Within HSE, Au on Si's site next to interstitial Na in diamond cubic Si (space group Fd-3m) (in its lowest form at each charge) (remark: a charge isn't stable at this strain) is found to have a change in formation energy at +2% biaxial strain in the (001) plane in the most favourable orientation (charge -1, Fermi level at the valence band top) of -539 meV.